{"compound": "Mo3LiAsS5", "space_group": "Cm", "method": "r2SCAN", "mass per unit volume [g/cm^3]": 4.41, "ΔE vs. competing phases [meV per atom]": 21, "atomisation energy per atom [eV/atom]": 4.53}
{"compound": "FeNaO3", "space_group": "R-3", "method": "r2SCAN", "O p character of the valence band edge [%]": 86}
{"compound": "Pd4S", "space_group": "P-421c", "method": "r2SCAN", "formation energy per atom [eV/atom]": -0.22, "lab value": "formation enthalpy -67 kJ/mol (298 K)"}
{"compound": "Sn2TlBr5", "space_group": "I4/mcm", "method": "HSE06", "calculated direct band gap [eV]": 3.19}